Q: What does r2SCAN, for the best-conducting or the mean polarisation give for Mg5HgGa3Al (space group #160)?
A: The lowest plasmon energy for the most conductive or the average polarisation is 12.92 eV.

Task: estimate the HSE06 result for Ba2LaTaO6 (space group #148).
Answer: calculated VBM–CBM gap 5.2 eV

Q: What does PBEsol give for BaMg3Cd2 (space group P6/mmm) (wavelength: 800, thickness: 10)?
A: The minimum plasma energy over polarizations is 4.41 eV, the reflectance (800 nm) is 70 %, the −ε_1/ε_2 at 800 nm is 0.69, the perceptual lightness L* is 86, the red–green coordinate a* is 2 and the yellowness (b*) is 0.00.

In experiments on NiP2 (phase not stated), the density is 4.7 g/cm³ (synthesised at 65 kbar).
Q: What does r²SCAN give for NiP2 (space group #58)?
A: The theoretical density is 4.87 g cm⁻³, the atomization energy per atom is 4.24 eV per atom and the electronic density of states at the Fermi level N(E_F) is 0.187 per eV per atom.

Task: estimate the HSE06 result for NaAuSe (space group I4/mmm).
Answer: calculated VBM–CBM gap 2.1 eV

Task: estimate the r²SCAN result for Ra2MoO5 (space group #33) (temperature: 300).
Answer: κ_L along the highest-κ direction at room temperature (r2SCAN, BTE) 1.43 W m⁻¹ K⁻¹, κ_L (avg., isotopically pure, 300 K, r2SCAN-BTE) 1.16 W m⁻¹ K⁻¹, r2SCAN BTE 4ph share of heat-carrying phonon scattering at room temperature 6 % and phonon mean free path at which the normalized cumulative κ_L reaches 0.5 (BTE with r2SCAN, T = 300 K) 16.6 nm

Task: estimate the r²SCAN result for AuAl9 (space group Cmcm).
Answer: E_f -0.1 eV per atom

Q: What does r²SCAN give for Hf4H3 (space group R-3m)?
A: The current spin polarization (I_maj − I_min)/(I_maj + I_min) is 0.0 %, the min. plasma freq. over all directions is 0.69 eV, the highest Drude plasma frequency along any direction is 4.10 eV, the ρλ is 19.3 10⁻¹⁶ Ω m², the resistivity times electron mean free path along the axis where the product is smallest is 13.1 10⁻¹⁶ Ω m² and the product of bulk resistivity and mean free path along the least favourable axis is 385.4 10⁻¹⁶ Ω m².